Compound; Space group; System; Method; Formation enthalpy [eV atom⁻¹]
Bi8B27O36F9; P1, triclinic; without spin polarization; r2SCAN+rVV10; -2.34